Calculations on gaseous TiCl3(NMe2) (name: trichloro(dimethylamido)titanium) with G0W0@ωB97X-D3(BJ)//ωB97X-D3(BJ) (remark: not checked against measurements) yield an EB of occupied level 7 (numbered from the HOMO, degenerate levels grouped) of 12.9 eV, an EB of occupied level 8 (numbered from the HOMO, degenerate levels grouped) of 13.2 eV, an EB of occupied level 9 (numbered from the HOMO, degenerate levels grouped) of 14.2 eV, an EB of occupied level 10 (numbered from the HOMO, degenerate levels grouped) of 14.8 eV, an EB of occupied level 11 (numbered from the HOMO, degenerate levels grouped) of 16.2 eV and an EB of occupied level 12 (numbered from the HOMO, degenerate levels grouped) of 16.5 eV.

With G0W0@ωB97X-D3(BJ)//ωB97X-D3(BJ), we obtain for gaseous VO(OiPr)3 (name: triisopropoxooxovanadium) (remark: not checked against measurements) an EB of occupied level 7 (numbered from the HOMO, degenerate levels grouped) of 12.9 eV, an EB of occupied level 8 (numbered from the HOMO, degenerate levels grouped) of 12.9 eV, an EB of occupied level 9 (numbered from the HOMO, degenerate levels grouped) of 13.3 eV, an EB of occupied level 10 (numbered from the HOMO, degenerate levels grouped) of 13.6 eV, an EB of occupied level 11 (numbered from the HOMO, degenerate levels grouped) of 13.7 eV and an EB of occupied level 12 (numbered from the HOMO, degenerate levels grouped) of 13.8 eV.